Calculated properties

Task: estimate the r2SCAN+U result for NaCrTi3O8 (#8).
Answer: average volume per atom 11.1 Å^3/atom